{"compound": "AgAl5", "space_group": "No. 47", "method": "HSE06", "energy of formation [eV per atom]": 0.01}
{"compound": "BaMg2P2O8", "space_group": "R-3", "method": "WC", "remark": "doubtful: it includes the strain energy of another functional's geometry", "energy of formation [eV per atom]": -2.78}
{"compound": "Zr2N2S", "space_group": "No. 139", "method": "PBEsol", "energy of formation [eV per atom]": -1.58}
{"compound": "AuMg3Zn2", "space_group": "No. 38", "method": "vdW-DF3-opt2", "energy of formation [eV per atom]": -0.24}
{"compound": "BiSeCl", "space_group": "No. 186", "method": "SCAN+rVV10", "energy of formation [eV per atom]": -0.68}
{"compound": "TiFeO3", "space_group": "No. 38", "observed": "TiFeO3 (ilmenite, R-3): formation enthalpy = -297.9 kcal/mol (298 K)", "method": "PBEsol", "energy of formation [eV per atom]": -2.19}
{"compound": "TaNb2N3", "space_group": "No. 190", "method": "PET-OMat-S (machine-learned potential)", "energy of formation [eV per atom]": -1.12}
{"compound": "LaRh2P2", "space_group": "No. 139", "method": "SCAN", "energy of formation [eV per atom]": -1.17}
{"compound": "YAgS2", "space_group": "C2/m", "method": "PET-OMAD-S (machine-learned potential)", "energy of formation [eV per atom]": -1.37}
{"compound": "CaAlAg4", "space_group": "No. 216", "method": "LDA", "energy of formation [eV per atom]": -0.17}
{"compound": "In2O3", "space_group": "No. 12", "observed": "In2O3 (bixbyite, Ia-3): formation enthalpy = -926 kJ/mol", "method": "PBEsol", "energy of formation [eV per atom]": -1.56}
{"compound": "Nb2VMn3Al6", "space_group": "No. 44", "method": "LAK", "remark": "doubtful: it includes the strain energy of another functional's geometry", "energy of formation [eV per atom]": -0.07}
{"compound": "Ti6GaN", "space_group": "R-3", "method": "HSE06", "remark": "doubtful: it includes the strain energy of another functional's geometry", "energy of formation [eV per atom]": -0.66}
{"compound": "ZrNbN2", "space_group": "Pmma", "method": "SevenNet-0 (machine-learned potential)", "energy of formation [eV per atom]": -1.36}
{"compound": "YZnGa3", "space_group": "I4mm", "method": "AM05", "energy of formation [eV per atom]": -0.43}
{"compound": "Sr2ZnI6", "space_group": "No. 12", "method": "LDA", "remark": "doubtful: it includes the strain energy of another functional's geometry", "energy of formation [eV per atom]": -1.62}
{"compound": "La2Pt2O3N", "space_group": "No. 69", "method": "HSE06", "energy of formation [eV per atom]": -1.53}
{"compound": "YZrInGa", "space_group": "No. 99", "method": "AM05+SOC", "remark": "doubtful: it includes the strain energy of another functional's geometry", "energy of formation [eV per atom]": -0.49}
{"compound": "PtNi3Al4", "space_group": "Im-3m", "method": "PBEsol", "energy of formation [eV per atom]": -0.72}
{"compound": "AgAu2Cu5", "space_group": "No. 65", "method": "HSE06", "energy of formation [eV per atom]": -0.04}
{"compound": "TiPtCuZn", "space_group": "No. 119", "method": "mBEEF", "remark": "doubtful: it includes the strain energy of another functional's geometry", "energy of formation [eV per atom]": -0.59}
{"compound": "Hf4CN2", "space_group": "No. 119", "method": "HSE06", "energy of formation [eV per atom]": -1.31}
{"compound": "CaInVF6", "space_group": "P312", "method": "r2SCAN", "energy of formation [eV per atom]": -3.21}
{"compound": "ordered Mg0.2Hg0.8S0.2Te0.8", "space_group": "No. 44", "method": "optB86b-vdW", "remark": "doubtful: it includes the strain energy of another functional's geometry", "energy of formation [eV per atom]": -0.28}